DFT results

At the GGA-PBEsol level, C2 Si1 Ta1 (P-4m2) (on the lattice of TiSiC2) (remark: without LO-TO splitting) shows a highest-frequency Γ mode without LO–TO splitting of 761 cm⁻¹.
At the SevenNet-l3i5 (machine-learned potential) level, Sc1 V2 (P6/mmm) (remark: without LO-TO splitting) shows a highest-frequency Γ mode without LO–TO splitting of 205 cm⁻¹.